La2Hf3CN4 (#166); DFT-PBE (remark: doubtful: it includes the strain energy of another functional's geometry); formation energy per atom -1.60 eV per atom
In3Ga2Al3P3N5 (#8); PET-OMat-S (machine-learned potential); formation energy per atom -0.32 eV per atom